First-principles data

[r2SCAN] HfFeGa5 in P4/mmm, -1.2% uniaxial strain along [100]: calculated E_gap = 0.00 eV
[LDA] Na2Mg2Si2O7 in P-31m: calculated E_gap = 4.00 eV
[HISS] MnPd5 in P-62m, +4.5% shear strain between [1-100] and [11-20] (remark: not the ground state): calculated E_gap = 0.00 eV
[MS1] ScIrGa5 in P4/mmm: calculated E_gap = 0.00 eV